First-principles data

compound, system, method, height of the hydrogen atom over the uppermost atoms of the pristine surface [Å], shortest H–Ru distance [Å], shortest distance from this hydrogen atom to another hydrogen atom of the layer [Å], net Bader charge of H [e]
TS for inward diffusion of H at Ru(10-11), "H loading 10.6 atoms/nm² (7 per cell), one atom—the most weakly bound—between its preferred sites ≤ 2.15 Å and 2.15–4.3 Å deep, rest of the layer on the surface", rev-vdW-DF2, -2.12, 1.66, 3.23, -0.19